Simulation summary

Crystal & Method & Remark & Relative energy of substitutional N, referenced to the most stable N state there [eV] & Energy difference between interstitial N and the most stable state of N there [eV] \\
\hline
GB diffusion of N in fcc Cu, Σ9 (221)[1-10] symmetric tilt boundary & r2SCAN meta-GGA & this method missed its lab check & 0.45 & 0.00 \\